With HSE06, we obtain for La2Pd2Sn(100) surface [#127] (film 11.7 angstroms in thickness) an electronic DOS in a window of about ±0.2 eV centered on the Fermi energy of 0.435 states/eV per atom. With PBEsol, we obtain for CeP2(010) surface [#14] (film 6.2 angstroms in thickness) (remark: doubtful) an electronic DOS in a window of about ±0.2 eV centered on the Fermi energy of 2.162 states/eV per atom. Calculations on Heusler ScPd2In with vdW-DF3-opt1 yield an electronic DOS in a window of about ±0.2 eV centered on the Fermi energy of 0.501 states/eV per atom and an avg. Fermi velocity vF of 6.346 10⁵ m/s. Calculations on a thin (001)-oriented layer of IrNiO4 (≈10-Å-thick layer with the outermost O substituted by S, indices in the ordered crystal's lattice basis) with MS1 (remark: doubtful: the cells may be in different spin or electronic states, so their differences needn't come from the stated change) yield an electronic DOS in a window of about ±0.2 eV centered on the Fermi energy of 0.523 states/eV per atom. Calculations on Nb3V4Sn2(11-20) surface [#164] (film 9.0 angstroms in thickness) with r²SCAN+SOC yield an electronic DOS in a window of about ±0.2 eV centered on the Fermi energy of 1.028 states/eV per atom. With HSE06, we obtain for the (11-20) surface of TaNbC [P3m1] (6.2 Å film) an electronic DOS in a window of about ±0.2 eV centered on the Fermi energy of 0.503 states/eV per atom. Calculations on Co4Zn(110) surface [#87] (film 3.9 angstroms in thickness) with HSE06 (remark: doubtful: the run may have ended in a false, metastable or unconverged electronic or spin state) yield an electronic DOS in a window of about ±0.2 eV centered on the Fermi energy of 0.273 states/eV per atom, a spin polarization ratio near the Fermi energy of -16.51 % and a largest atomic spin magnetic moment of 2.058 μ_B. Calculations on NbCoAl(100) surface [#62] (film 6.0 angstroms in thickness) with PBEsol yield an electronic DOS in a window of about ±0.2 eV centered on the Fermi energy of 1.069 states/eV per atom. With r2SCAN, we obtain for BaY3Ru(001) surface [#51] (film 19.9 angstroms in thickness) an electronic DOS in a window of about ±0.2 eV centered on the Fermi energy of 1.010 states/eV per atom. Calculations on Sm2Fe2O3Se2 [#139] with PBEsol yield an electronic DOS in a window of about ±0.2 eV centered on the Fermi energy of 2.054 states/eV per atom, a spin polarization ratio near the Fermi energy of 68.65 % and a largest atomic spin magnetic moment of 5.080 μ_B. With HISS, we obtain for a thin (110)-oriented layer of ordered Hf0.5Zr0.5Ag (~7 Å thick, outermost Zr replaced by Nb) an electronic DOS in a window of about ±0.2 eV centered on the Fermi energy of 0.472 states/eV per atom. Calculations on a (110) film of MgY2Sc (about 7 Å thick) with LDA yield an electronic DOS in a window of about ±0.2 eV centered on the Fermi energy of 1.927 states/eV per atom. With PBEsol, we obtain for La2PtCuGe4(010) surface [#38] (film 6.5 angstroms in thickness) an electronic DOS in a window of about ±0.2 eV centered on the Fermi energy of 0.663 states/eV per atom. With HSE06, we obtain for Mn2Co3Al(010) surface [#65] (film 11.9 angstroms in thickness) an electronic DOS in a window of about ±0.2 eV centered on the Fermi energy of 0.462 states/eV per atom, a spin polarization ratio near the Fermi energy of -41.08 % and a largest atomic spin magnetic moment of 3.884 μ_B. With HSEsol, we obtain for Co6PdNi(11-20) surface [#156] (film 5.0 angstroms in thickness) (remark: doubtful: the run may have ended in a false, metastable or unconverged electronic or spin state) an electronic DOS in a window of about ±0.2 eV centered on the Fermi energy of 0.188 states/eV per atom, a spin polarization ratio near the Fermi energy of 18.92 % and a largest atomic spin magnetic moment of 2.241 μ_B. With LDA, we obtain for Ti3Co2Au3(10-10) surface [#189] (film 5.9 angstroms in thickness) an electronic DOS in a window of about ±0.2 eV centered on the Fermi energy of 1.205 states/eV per atom. With r²SCAN+SOC, we obtain for the (110) surface of Ca2ScPd3 [P4/mmm] (9.5 Å film) an electronic DOS in a window of about ±0.2 eV centered on the Fermi energy of 0.429 states/eV per atom. With r2SCAN, we obtain for Ni3Si4(11-20) surface [#166] (film 5.4 angstroms in thickness) an electronic DOS in a window of about ±0.2 eV centered on the Fermi energy of 0.380 states/eV per atom. Calculations on RhNiZn2 [#225] with BLYP yield an electronic DOS in a window of about ±0.2 eV centered on the Fermi energy of 0.347 states/eV per atom and an avg. Fermi velocity vF of 5.486 10⁵ m/s. Calculations on YSc5P6(010) surface [#12] (film 11.3 angstroms in thickness) with N12 yield an electronic DOS in a window of about ±0.2 eV centered on the Fermi energy of 0.233 states/eV per atom. Calculations on a thin (10-10)-oriented layer of TiTaAl (~8 Å thick) with HSE06 yield an electronic DOS in a window of about ±0.2 eV centered on the Fermi energy of 0.595 states/eV per atom. Calculations on YIrBi(10-10) surface [#189] (film 13.1 angstroms in thickness) with MS0 yield an electronic DOS in a window of about ±0.2 eV centered on the Fermi energy of 0.549 states/eV per atom. Calculations on TaAu [#123] with LDA yield an electronic DOS in a window of about ±0.2 eV centered on the Fermi energy of 0.724 states/eV per atom and an avg. Fermi velocity vF of 5.958 10⁵ m/s. With HISS, we obtain for LaPdMnGe2(100) surface [#119] (film 8.5 angstroms in thickness) an electronic DOS in a window of about ±0.2 eV centered on the Fermi energy of 0.307 states/eV per atom, a spin polarization ratio near the Fermi energy of 53.96 % and a largest atomic spin magnetic moment of 4.272 μ_B.